[r2SCAN] monoclinic Al₄Po₂Se₃ (C2/m): Po-site bond length averaged over the 4 nearest neighbours = 2.867 angstrom